monoclinic HfO<sub>2</sub> (P2<sub>1</sub>/c), N<sub>O</sub>–Ta<sub>Hf</sub> complex, 3-fold Hf-coordinated O site, mean distance 2.08 Å, total magnetic moment 1 μB for q = +3 and 0 μB for q = +2, metastable configuration for q = +2 / HISS + one-dimensional multiphonon theory with HSE06 coupling (remark: one charge is never the lowest (negative U); the pair isn't bound at some charges; the host also self-traps holes; the repulsion is overstated; such values missed their lab check badly, and real capture can be far faster) / direct non-radiative multiphonon capture cross-section for holes at 300 K, defect initially in charge state +2 1.1e-21 cm²
As dangling-bond defect (two Ga back bonds) in the near-interface region of the Al<sub>2</sub>O<sub>3</sub>/GaAs(001) stack with As-terminated GaAs, 0.7 Å into the GaAs from interface 1, the upper As-terminated (001) face of GaAs against Al2O3, total charge 0, reaction: among the atoms of As-H + HF, a step that breaks As-H and F-H and forms As-As and H-H / r2SCAN+rVV10 (remark: one path at one site in one model; the start was held apart, and is no minimum; not checked against measurements) / ΔE<sub>rxn</sub> -1.36 eV
cleavage of the Ti-O bond in Ti(OH)<sub>3</sub>-OSi(OH)<sub>3</sub> (a model cluster for Ti silicate) by aqueous HCl, via initial addition of the incoming ligand to the metal, 1 M etchant as a preformed complex, 3 added explicit waters / ωB97M-V/C-PCM//B3LYP-D4 (remark: this method missed its lab check; the change with temperature is unreliable; the metal has fewer neighbors than in many solids, so may react far more easily than its film; the metal may hold too few waters; ωB97M-V's barriers on metals are below measured ones; forms with a further bridge, which can be much lower, were left out) / log10 of the Eyring rate constant per bond (s⁻¹) at 80 °C and 1 M preassociated etchant 5.4
single NbOCl<sub>2</sub> sheet adopting the NbOI<sub>2</sub> crystal structure, at +4% strain along the halogen-bridged axis with the other axis held, uniform polarization reversal at fixed lattice / DFT-LDA (remark: not checked against measurements) / polarisation switching barrier 0.62 meV per 8-atom cell
P42/nmc tetragonal HfO<sub>2</sub> containing 3.12% magnesium and 6.25% niobium on the metal sites, cell and ions relaxed to zero stress, single Hf<sub>29</sub>Nb<sub>2</sub>MgO<sub>64</sub> SQS cell / r²SCAN (remark: the same calculation in r2SCAN+rVV10 missed its lab check; the tetragonal cell is distorted, and is tetragonal only on average; the cell is held, and may deform if free; functionals disagree widely) / mean static dielectric constant at fixed strain 32.7 / lowest principal clamped static permittivity ε^S 17.4 / middle principal static relative permittivity at fixed strain 38.9 / highest principal static k value at fixed strain 41.9
a-InGaZnO<sub>4</sub> dosed with 3.4 HCl per nm², starting from the bare surface, recoil ejection of Cl from the surface, T = 0 K, cell area A = 1.16 nm², outward recoil ⊥ surface, Cl bound to 1 surface In, height −0.01 Å relative to the topmost atom / r2SCAN molecular dynamics (remark: not checked against measurements; the fragment may still share charge with the slab where its flight was stopped; a learned potential made the glass; from the kinematics of one elastic head-on hit from behind, so not a sputtering threshold) / minimum incident He ion energy to reach the recoil threshold 12.9 eV / minimum incident Ne ion energy to reach the recoil threshold 5.09 eV / minimum incident Ar ion energy to reach the recoil threshold 4.72 eV / minimum incident Kr ion energy to reach the recoil threshold 5.63 eV / minimum incident Xe ion energy to reach the recoil threshold 7.03 eV / threshold incident electron energy E<sub>th</sub> for knock-on ejection 71.1 keV
SiC (F-43m), indium on the silicon sublattice at the Si-core Lomer dislocation, Burgers vector 1/2⟨110⟩, line along ⟨110⟩, glide plane (001), core structure: 5/7 ring, one defect per 12.3 Å of line / HSE06 on r2SCAN geometries (remark: not checked against measurements; the crystal between the cell's cores is strongly sheared) / stable q (core site, E<sub>F</sub> − E<sub>V</sub> = E<sub>g</sub>/2) -1 e / thermodynamically stable defect charge state in bulk, midgap Fermi level -1 e / (0/-1) transition level above the bulk valence band maximum for the defect at the dislocation core 0.76 eV / charge transition level ε(+1/0) in the bulk, relative to the VBM 0.03 eV / charge transition level ε(0/-1) in the bulk, relative to the VBM 0.47 eV
Ru(10-10) with a terrace O coverage of 1.1 nm⁻², etch step *Ru + *O → RuO(g) (the Ru is an adatom, and takes O from the terrace), surface area of 0.92 nm² per cell / r2SCAN+rVV10 (remark: not checked against measurements; its electronic state is in doubt; r2SCAN+rVV10's magnetism here may be an artefact; the open-shell product is less sure) / effective activation energy E<sub>a</sub>,eff (largest uphill climb from any state to a later one, desorption included) 6.18 eV
P42/nmc tetragonal ZrO<sub>2</sub> containing 6.25% calcium and 12.5% niobium on the metal sites, cell and ions relaxed to zero stress, single Zr<sub>26</sub>Nb<sub>4</sub>Ca<sub>2</sub>O<sub>64</sub> SQS cell / HSE (remark: not checked against measurements; the tetragonal cell is distorted, and is tetragonal only on average; the cell is held, and may deform if free) / ⟨ε<sub>∞</sub>⟩ 4.67
the reaction HI* → H* + I* on Mo(110) precovered with 1.7 PhEt per nm², 1.75 nm² cell, PhEt: ethylbenzene / harmonic transition-state theory on RPBE//rev-vdW-DF2 (remark: the search may have missed a lower arrangement of the layer; the saddle is mainly another motion than the bond's breaking) / log10(k<sub>1</sub>/s⁻¹), forward step, T = 200 °C 12.3 / log10(k<sub>1</sub>/s⁻¹), forward step, T = 300 °C 12.3 / log10(k<sub>1</sub>/s⁻¹), forward step, T = 400 °C 12.4 / lg(k<sub>rev</sub>/s⁻¹) at 300 °C, site-normalised, unit coverages -9.4
ZrO<sub>2</sub> (Pca2₁), (011) orientation, +1% biaxial strain, uniform P reversal, SA pathway (O across the cation planes) via Pbcm / HSE06 on r2SCAN+rVV10 geometries / computed electronic band gap (at the transition state) 5.52 eV
the reaction Ir(CH2CHCH2)(CH2CCH2)* → Ir(CH2CHCH2)* + CH2CCH2* on Si-terminated IrSi(011) (axes b < a < c) precovered with 15.3 Si per nm², 1.57 nm² cell / optB88-vdW//rev-vdW-DF2 (remark: the same calculation in rev-vdW-DF2 missed its lab check on clean surfaces' barriers; the surface itself rearranges; the saddle has no imaginary mode on a rigid slab; the layer is metastable; the saddle is mainly another motion than the bond's breaking) / barrier height from the adsorbed reactant to the transition state 1.06 eV
gas-phase ligand exchange Ru(Me-amd)2(CO)2 + AlCl3 → Ru(Me-amd)Cl(CO)2 + Al(Me-amd)Cl2, Me-amd: N,N'-dimethylacetamidinate / PBE0-D3(BJ)//ωB97X-D3(BJ) (remark: not checked against measurements) / enthalpy change at 298 K from the separated reactants to the singlet activated complex of step 1 of 2 -140.8 kJ/mol
ordered In<sub>0.5</sub>Ga<sub>0.5</sub>As, Ga primary knock-on atom (PKA), CuAu-type ordered zincblende, As_4 first-neighbour shell, 144 atoms, T = 0 K, direction [0.79 -1 -0.08] at 30° to the closest bond, passing 0.6 Å from the Ga atom 4.1 Å ahead / r2SCAN molecular dynamics (remark: not checked against measurements; from the kinematics of one head-on collision with a free atom) / lowest H ion impact energy that can deliver the threshold recoil for any residual damage 222 eV / lowest He ion impact energy that can deliver the threshold recoil for any residual damage 60.9 eV / lowest B ion impact energy that can deliver the threshold recoil for any residual damage 26.9 eV / lowest F ion impact energy that can deliver the threshold recoil for any residual damage 18.6 eV / lowest Ar ion impact energy that can deliver the threshold recoil for any residual damage 13.5 eV / lowest As ion impact energy that can deliver the threshold recoil for any residual damage 12.5 eV
the reaction Ni(Me-amd)* → Ni* + Me-amd* on Si-terminated NiSi2(111) precovered with 5.2 Cl per nm², 1.15 nm² cell, Me-amd: N,N'-dimethylacetamidinate / harmonic transition-state theory on rev-vdW-DF2 (remark: this method missed its lab check on clean surfaces' barriers) / log10(k<sub>1</sub>/s⁻¹), forward step, T = 200 °C -3.5 / log10(k<sub>1</sub>/s⁻¹), forward step, T = 300 °C -0.7 / log10(k<sub>1</sub>/s⁻¹), forward step, T = 400 °C 1.3 / lg(k<sub>rev</sub>/s⁻¹) at 300 °C, site-normalised, unit coverages -1.2
the aqueous reaction SiH2F(SiH3) + HOCl → HCl + SiH2F(OSiH3), undissociated molecules at 1 mol/L in pure water, no explicit solvent / r2SCAN-D4/SMD//B3LYP-D4 (remark: checked against only a few measurements) / free energy of reaction ΔG<sub>r</sub> (T = 25 °C) -442.5 kJ/mol
2-atom Mo cluster adsorbed on H-passivated Si(100)-2×1, one H bonded to every dimer atom, putative global minimum, including any reaction with the surface / rev-vdW-DF2 (remark: the same calculation in r2SCAN+rVV10 missed its lab check; an atom lies within the surface; the lowest form lies wholly beneath the top layer; it reacts with the surface, and a lower structure may well be missing) / binding energy per atom relative to isolated adatoms (positive = bound) 0.20 eV / energy per atom above the bulk-metal reference 2.42 eV
bare TiN(100), one impact of a neutral 50 eV Ar atom, incident along the normal, on a line that passes 1.08 Å from N at the top and 1.12 Å from Ti 0.2 Å below the top, slab at 0 K / r2SCAN molecular dynamics (remark: not checked against measurements; one trajectory, not a mean) / number of original slab bonds still broken between the remaining atoms after relaxation 6 / number of new bonds in the slab between the atoms that remain, after relaxing 3
the Σ3 (55-1)/(117)[1-10] asymmetric tilt grain boundary in fcc Cu, pulled along its normal at 0 K with the lateral lattice held, 53-site bicrystal 2.5 Å across at its narrowest with boundaries 13 Å apart, 450 eV cutoff, strain counted from the clean bicrystal's length / r²SCAN / maximally elongated Cu–Cu bond length, 0% strain 2.73 Å / centre-to-nearest-nucleus radius of the biggest void at 0% elongation 1.9 Å
inward diffusion of O at the Si-terminated tetragonal WSi2(112) surface, the most weakly bound atom of an adsorbed layer of 4.8 O atoms/nm² (4 per cell), with the others left on the surface, from its most stable site up to 2.15 Å deep to that 2.15 to 4.3 Å deep / r2SCAN+rVV10 + harmonic transition-state theory on rescaled rev-vdW-DF2 geometries and vibrations (remark: not checked against measurements; a lower route may have been missed) / base-10 logarithm of the rate constant in s⁻¹ at 200 °C -16.4 / base-10 logarithm of the rate constant in s⁻¹ at 300 °C -11.2 / base-10 logarithm of the rate constant in s⁻¹ at 400 °C -7.6
aqueous cleavage of the Si-H bond of SiH-H on an edge of a ten-atom cage cut from silicon and capped with H, as on a (100) face (a cluster model of silicon) by HF with H3O⁺, extra explicit H2O: 3, etchant: 1 mol/L, preassociated, pathway: direct, no adduct / r2SCAN-D4/SMD//B3LYP-D4 (remark: this method missed its lab check) / Gibbs free energy of the reactant complex relative to the separated reactants at 25 °C 34.1 kJ/mol / ΔG<sub>TS</sub> relative to the free reactants at 25 °C (Si–F formed, Si–H broken, 3 H transferred) 91.7 kJ/mol / free energy of the product complex with respect to the isolated reactants at 25 °C -32.0 kJ/mol
Al<sub>0.67</sub>Sc<sub>0.33</sub>N in the NaCl (B1) structure containing 8.33% zinc and 8.33% titanium on the metal sites, cell and ions relaxed to zero stress, single Al<sub>24</sub>Sc<sub>16</sub>Ti<sub>4</sub>Zn<sub>4</sub>N<sub>48</sub> SQS cell / r2SCAN+rVV10 (remark: this method missed its lab check) / ΔE relative to wurtzite 51.4 meV per formula unit
amorphous In-Ga-Zn-O (In:Ga:Zn = 1:4:1), O atom (bonded to 3 Ga; 2.32 Å from the defect) at interstitial H (charge -1; as H on metal; nearest metals Ga at 1.6 Å, Ga at 1.8 Å, Zn at 2.8 Å, Ga at 3.1 Å and In at 3.2 Å) / r²SCAN (remark: not checked against measurements; a learned potential made the glass; usually not the lowest form at this charge; without the cell's charged background, about 0.2 eV higher per unit of positive charge; with the core hole its sign may differ) / O 1s XPS binding energy shift (initial-state approximation) referenced to the mean of all O sites in the defect-free film 0.69 eV / initial-state O 1s core-level shift (CLS) from the same atom's binding energy in the pristine structure -0.08 eV
F* on Ir(100) / RPBE//rev-vdW-DF2 (remark: the same calculation in rev-vdW-DF2 missed its lab check) / E<sub>ad</sub> (negative = bound) -3.37 eV / energy of formation from HF(g) and H<sub>2</sub>(g) 0.31 eV